Simulation summary

Formula, Case, Method, Remark, Log10 of the uptake rate on Mo(110) over that on SiO2 (250 °C)
clean Mo(110) surface versus an a-SiO2 surface with 4.1 OH groups per nm², "initial uptake of MoO2Cl2 after the inhibitor (dimethylamino)trimethylsilane (100 Pa; a layer with a one-molecule gap in each cell wherever it stays), precursor partial pressure 10 Pa", transition-state theory on rev-vdW-DF2//r2SCAN+rVV10 (no better than guessing on published processes), "this method missed its lab check on sticking probabilities; first steps on ideal surfaces, not a film's selectivity; one patch of a glass that a learned potential made; the slab has a lower form; this approach missed its lab check on selectivity; uptake on Mo(110) may be too high", 7.8